First-principles data

At the hybrid DFT (HSE06) level, Zr on Al's site in α-Al2O3 in R-3c (in its lowest form at each charge) (remark: the supercell may bias an open shell's anisotropy; not checked against measurements) shows a dΔE_f/dε for (001) in-plane biaxial strain (positive in tension), q = -1, ε_F = 0 at the VBM of -495 meV/% and a first derivative of the defect formation energy with respect to tensile strain, [100] uniaxial stress, q = -1, Fermi level pinned at the top of the valence band of -174 meV/%.
According to hybrid DFT (HSE06), the C_Si–O_N complex in β-N4Si3 in P63/m (lowest-energy configuration for each charge state) (remark: the supercell may bias an open shell's anisotropy; not checked against measurements) has a slope of the defect formation energy versus biaxial strain in the (001) plane (tensile positive) for charge state 0 of 15 meV/%, a strain derivative of the defect formation energy for uniaxial stress along [100] (tensile strain positive), charge state 0, minimum over defect orientations of -74 meV/% and a highest slope of formation energy vs. tensile strain among defect orientations, uniaxial stress along [100], charge 0 of 115 meV/%.
According to DD-r2SCAN, Si on Hf's site next to a vacancy of Hf in monoclinic HfO2 in P21/c (in its lowest form at each charge) (remark: the supercell may bias an open shell's anisotropy; not checked against measurements) has a dΔE_f/dε for (001) in-plane biaxial strain (positive in tension), q = -3, ε_F = 0 at the VBM of -136 meV/% and a first derivative of the defect formation energy with respect to tensile strain, [100] uniaxial stress, q = -3, Fermi level pinned at the top of the valence band of -168 meV/%.
At the DD-r2SCAN level, Fe_Ga in GaInO4Zn in P2/m (no cation disorder, lowest-energy defect geometry at each charge) (remark: the supercell may bias an open shell's anisotropy; not checked against measurements) shows a dΔE_f/dε for (001) in-plane biaxial strain (positive in tension), q = +1, ε_F = 0 at the VBM of -6 meV/% and a first derivative of the defect formation energy with respect to tensile strain, [100] uniaxial stress, q = +1, Fermi level pinned at the top of the valence band of -17 meV/%.
At the hybrid DFT (HSE06) level, Ca_Ga in beta-Ga2O3 (lowest-energy configuration for each charge state) (remark: the supercell may bias an open shell's anisotropy; not checked against measurements) shows a dΔE_f/dε for (001) in-plane biaxial strain (positive in tension), q = +1, ε_F = 0 at the VBM of -314 meV/% and a first derivative of the defect formation energy with respect to tensile strain, [100] uniaxial stress, q = +1, Fermi level pinned at the top of the valence band of -92 meV/%.
At the HSEsol level, Co on Mg's site in MgO in Fm-3m (in its lowest form at each charge) (remark: the supercell may bias an open shell's anisotropy; not checked against measurements) shows a slope of the defect formation energy versus biaxial strain in the (001) plane (tensile positive) for charge state 0 of -5 meV/% and a strain derivative of the defect formation energy under uniaxial tension along [110], charge state 0 of -3 meV/%.
At the DFT (r2SCAN) level, Cr on Si's site in alpha-quartz SiO2 in P3221 (in its lowest form at each charge) (remark: the supercell may bias an open shell's anisotropy; not checked against measurements) shows a dΔE_f/dε for (001) in-plane biaxial strain (positive in tension), q = -1, ε_F = 0 at the VBM of -84 meV/%, a dE_f/dε for uniaxial stress ∥ [100] (ε > 0 in tension, q = -1, E_F = E_VBM, min. over orientations) of -51 meV/% and a max ∂E_form/∂ε for [100] uniaxial stress, tension positive, maximum taken over orientations, charge state q = -1, ε_F = VBM of -2 meV/%.
At the hybrid DFT (HSE06) level, Ru on Zr's site in monoclinic ZrO2 in P21/c (in its lowest form at each charge) (remark: the supercell may bias an open shell's anisotropy; not checked against measurements) shows a slope of the defect formation energy versus biaxial strain in the (001) plane (tensile positive) for charge state 0 of 114 meV/% and a strain derivative of the defect formation energy under uniaxial tension along [100], charge state 0 of 18 meV/%.